Within DFT-PBEsol, MoN$_3$W$_2$ in #155 (ordering with R32 symmetry, 58% of pairs unlike) is found to have a near-Fermi-level density of states (DOS, window half-width ≈ 0.4 eV) of 0.526 states/eV per atom and an energy difference ΔE with respect to the R32 arrangement having 67% dissimilar-atom pairs of -0.721 meV per atom.